Within HSE06, Ba$_5$Sr$_4$(100) in I4/mmm (d$_{slab}$ = 21.5 Å) is found to have a computed band gap of 0.00 eV.
Within LDA, Sb on the Ge site (Sb$_\text{Ge}$) in MnGaGe in P4/nmm (1 out of 8) (remark: doubtful: it includes the strain energy of another functional's geometry) is found to have a ΔE$_{sub}$ of 0.60 eV.
Pb$_3$SSe$_2$ in C2/m was studied in HSE06, where its volume per atom equals 28.4 A^3/atom.
Within B3PW91, neutral interstitial P (P$_\text{i}$) in ordered Ga$_{0.75}$Al$_{0.25}$P in P$\bar{1}$ (32-atom supercell) is found to have a net spin magnetisation per cell of 1 μ_B and a maximum atom-resolved spin moment of 0.223 μ_B.
Within PBEsol, Ga$_4$N$_2$PAs in Pm is found to have a density of states within about 0.4 eV of the Fermi energy of 0.102 states/eV per atom.
Within optB88-vdW, a neutral Ru monovacancy (V$_\text{Ru}$) in Sr$_3$Ru$_4$Sn$_4$ in I$\bar{4}$2m (33-atom cell, chemical potentials of the pure elements) (remark: doubtful: it includes the strain energy of another functional's geometry) is found to have an energy of formation of 0.61 eV.
Within r2SCAN+SOC, monoclinic Pt$_3$Si(010) (d$_{slab}$ = 11.7 Å) is found to have a density of states within about 0.2 eV of the Fermi energy of 0.463 states/eV per atom.
Within PBEsol, Sr$_2$Mn$_2$SnO$_8$ in C2/m (remark: doubtful) is found to have a hole eff. mass (directional harmonic avg.) of 8.861 m_0.